r²SCAN run on RuO2 in P42/mnm, interstitial H, most stable site, H next to 1 O (remark: run without spin, though r2SCAN would give the crystal moments) finished: ħω_min of the three H normal modes (frozen host) = 107 meV, intermediate ħω of the three localized H modes in a rigid host lattice = 129 meV, highest H vibrational frequency ħω in the rigid-lattice approximation = 408 meV
r²SCAN run on tantalum aluminum carbide (Ta2AlC) in P6_3/mmc, hexagonal, H in an interstitial position (H_{i}), most stable position, H coordination: 3 Al + 2 Ta finished: ħω_min of the three H normal modes (frozen host) = 92 meV, intermediate ħω of the three localized H modes in a rigid host lattice = 108 meV, highest H vibrational frequency ħω in the rigid-lattice approximation = 108 meV
r²SCAN run on ZrN in Fm-3m, interstitial H, most stable site, H next to 4 Zr and 4 N finished: ħω_min of the three H normal modes (frozen host) = 170 meV, intermediate ħω of the three localized H modes in a rigid host lattice = 170 meV, highest H vibrational frequency ħω in the rigid-lattice approximation = 170 meV
r²SCAN run on RuAl in Pm-3m, H trapped at a vacancy of Ru, H next to 1 Ru finished: ħω_min of the three H normal modes (frozen host) = 76 meV, intermediate ħω of the three localized H modes in a rigid host lattice = 76 meV, highest H vibrational frequency ħω in the rigid-lattice approximation = 221 meV
r²SCAN run on vanadium nitride (VN) in P-6m2, hexagonal, interstitial H (H_{i}) diffusion, H at the maximum of the energy profile for [001] diffusion, neighboring 1 N finished: lower H vibrational frequency ħω normal to the jump path in a rigid host lattice = 125 meV, higher vibrational energy ħω of H perpendicular to the migration path (host atoms fixed) = 267 meV